First-principles data

According to TASK on r2SCAN geometries, 1.5×10²¹ cm⁻³ C-doped Si3Ge (P-4m2 host, Si-site dopant fraction 4.17%) (ordered alloy, periodic array of neutral dopants, site beside 4 Si, at the undoped r2SCAN lattice, site symmetry -42m, no spin-orbit coupling) (remark: not checked against measurements; another form is close in energy, and other methods may prefer it) has a shift of the valence band edge on doping (aligned at the host's cores) of -0.010 eV, a spectral weight kept by the valence band edge of 93 %, a share of the valence band edge on C of 2.7 %, a shift of the conduction band edge on doping (aligned at the host's cores) of -0.054 eV, a spectral weight kept by the conduction band edge of 98 % and a share of the conduction band edge on C of 0.0 %.

According to LAK on r2SCAN geometries, the F-43m GaAs host with germanium incorporated at 3.7% of the gallium lattice positions (8.1×10²⁰ cm⁻³) (periodic array of neutral dopants, at the undoped r2SCAN lattice, no spin-orbit coupling) (remark: not checked against measurements; its carriers are neither clearly free nor bound) has a shift of the valence band edge on doping (aligned at the host's cores) of -0.036 eV, a spectral weight kept by the valence band edge of 100 % and a share of the valence band edge on Ge of 0.7 %.